First-principles data

At the DFT (r2SCAN) level, intermetallic SrMg4Au [Pmma] shows a mean Sr Bader volume of 23.4 Å³, a mean Mg Bader volume of 18.1 Å³ and a mean Au Bader volume of 57.6 Å³. At the DFT (r2SCAN) level, Ta4InGeC2 [P-6m2] shows a worst-axis resistivity scaling figure of merit ρ0 × λ of 39.5 ×10⁻¹⁶ Ω m². According to r2SCAN+U, Ba3NiRuIrO9 [P-3m1] has a N_5d(EF) of Ba in states/(eV·Ba atom) of 0.063, a N_3d(EF) of Ni in states/(eV·Ni atom) of 0.095, a N_4d(EF) of Ru in states/(eV·Ru atom) of 0.13, a N_5d(EF) of Ir in states/(eV·Ir atom) of 2.29 and a N_2p(EF) of O in states/(eV·O atom) of 0.23. According to r2SCAN shifted to the HSE06 gap, the thallium cadmium fluoride TlCdF3 [R3c] has an ordinary refractive index at 589 nm of 1.81 and a real part of the refractive index for E ∥ c at 589 nm of 1.80. At the hybrid DFT (HSE06) level, the barium gallium niobium oxide Ba4GaNb3O12 [Im-3m] shows a calculated band gap of 0.00 eV. According to r2SCAN+U, CsNpO2(CO3) [P6_3/mmc] has a dNN(C–O) of 1.28 Å, a dNN(Np–O) of 1.82 Å and a dNN(Cs–O) of 3.20 Å. At the DFT (r2SCAN) level, BaSr4Mg5 [P4/mmm] shows a Drude plasma energy ħΩ_p of 3.84 eV, a Fermi-surface rms average of vF of 5.00 ×10⁵ m/s, a figure of merit ρ0λ of 19.3 ×10⁻¹⁶ Ω m², a lowest plasma frequency ωp of 3.43 eV, an ωp,max of 4.03 eV and a ρλ along the most favorable axis of 16.6 ×10⁻¹⁶ Ω m². According to DFT (r2SCAN), the potassium lithium neptunium sulfide K2Li2NpS4 [C2/m] has an average volume per atom of 23.3 Å^3/atom. According to DFT (r2SCAN), intermetallic La3Ni [Pnma] has a Ni-site Vzz of 6.47 ×10²¹ V/m², an EFG asymmetry parameter η at the Ni site of 0.11, a magnitude of CQ(Ni) of 25.3 MHz and a max. NQR freq. (Ni) of 12.7 MHz. At the r2SCAN+rVV10 level, PdRe2O8 [P-3] shows an opposite-spin valence band edge below the VBM of 0.74 eV and an energy of the other spin channel's band edge above the conduction band minimum of 1.39 eV. At the r2SCAN+rVV10 level, intermetallic Ba2InBi2 [P4/mbm] shows a N_5d(EF) of Ba in states/(eV·Ba atom) of 0.41, a N_5s(EF) of In in states/(eV·In atom) of 0.079, a N_5p(EF) of In in states/(eV·In atom) of 0.50, a N_6s(EF) of Bi in states/(eV·Bi atom) of 0.036 and a N_6p(EF) of Bi in states/(eV·Bi atom) of 0.23. At the DFT (r2SCAN) level, Na4Ag2AsP [Amm2] shows a me* of 0.30 mₑ. According to DFT (r2SCAN), Sr2RhTeO6 [C2/m] has a splitting between the top valence band and the next same-spin band of 0.10 eV. According to DFT (r2SCAN), intermetallic Y3NiIn5 [P-62m] has an occupation n_4d per Y atom of 2.1, an occupied Y 4d band center relative to the Fermi level of -2.05 eV, an occupation n_3d per Ni atom of 8.9, an occupied Ni 3d band center relative to the Fermi level of -1.86 eV, an occupation n_5s per In atom of 1.0 and an occupied In 5s band center relative to the Fermi level of -6.23 eV. At the DFT (r2SCAN) level, intermetallic PdPt9Cu2 [P4/mmm] shows a real part of the dielectric constant at a wavelength of 633 nm of -21 and an Im(ε) at 633 nm of 22. At the DFT (r2SCAN) level, Ni8Sn2Ge [Immm] shows a total DOS at the Fermi energy calculated with SOC of 0.57 per eV per atom. According to DFT (r2SCAN), K2Zr(AsO4)2 [P-3] has an in-plane (ab) hole effective mass of 13 mₑ and a hole effective mass along [001] of 9.6 mₑ. At the hybrid DFT (HSE06) level, Sr4GaON3 [Pbca] shows a calculated band gap of 2.29 eV. At the DFT (r2SCAN) level, intermetallic La12Al5Sn [Immm] shows a formation energy from the elements of -0.33 eV per atom. According to r2SCAN+rVV10, the cesium palladium hydride Cs2PdH2 [Pnnm] has a Cs-site Vzz of 11.4 ×10²¹ V/m², an EFG asymmetry parameter η at the Cs site of 0.11, a magnitude of CQ(Cs) of 0.942 MHz, a max. NQR freq. (Cs) of 0.202 MHz, a H-site Vzz of 0.85 ×10²¹ V/m² and an EFG asymmetry parameter η at the H site of 0.02. At the r2SCAN+U level, MnTi5(PO4)6 [P1] shows a Mn-site Vzz of 3.88 ×10²¹ V/m², an EFG asymmetry parameter η at the Mn site of 0.05, a magnitude of CQ(Mn) of 30.9 MHz and a max. NQR freq. (Mn) of 9.28 MHz. At the r2SCAN+rVV10 level, the cesium manganese sulfide Cs4MnS4 [P4_2/nmc] shows an effective density of states for holes at T = 300 K of 9.5e+19 per cm³, a splitting between the top valence band and the next same-spin band of 0.11 eV and an E_VBM − E_VBM(opposite spin) of 0.85 eV. According to DFT (r2SCAN), Ca2ZnGe2 [C2/m] has a 44 component of the elastic stiffness tensor in Voigt notation of 43.9 GPa, a 55 component of the elastic stiffness tensor in Voigt notation of 44.0 GPa, a 66 component of the elastic stiffness tensor in Voigt notation of 38.7 GPa, a 15 component of the elastic stiffness tensor in Voigt notation of -0.3 GPa, a 25 component of the elastic stiffness tensor in Voigt notation of 5.7 GPa and a 35 component of the elastic stiffness tensor in Voigt notation of -2.4 GPa. According to r2SCAN+rVV10 shifted to the HSE06 gap, the cesium gadolinium chloride CsGdCl4 [P-1] has a long-wavelength index of refraction of 1.71, a clamped-ion dielectric permittivity ε(∞) of 2.91, a real refractive index (589 nm) of 1.73, a long-wavelength birefringence of 0.030, a Δn(589 nm) of 0.031 and an Abbe number Vd of 52.